AlScGe$_2$O$_7$ (C2); r2SCAN meta-GGA; atomic volume 11.3 Å^3/atom
NiCr$_2$SnO$_6$ (R3); GGA-PBEsol; atomic volume 10.2 Å^3/atom
LiRh6Si4 (P-6m2); SOGGA; atomic volume 13.7 Å^3/atom
CuInSiS$_4$ (I$\bar{4}$); HSE06 hybrid DFT; atomic volume 22.0 Å^3/atom
Cs2La2SSe3 (P3m1); vdW-DF-cx; atomic volume 34.1 Å^3/atom
Ba2SnBi (P4/mmm); GGA-PBEsol; atomic volume 35.6 Å^3/atom
Ag$_2$B$_2$TeSe$_3$ (C2); GGA-PBEsol; atomic volume 19.6 Å^3/atom
Cu$_2$GaZn$_3$ (P$\bar{4}$m2); GGA-PBEsol; atomic volume 15.2 Å^3/atom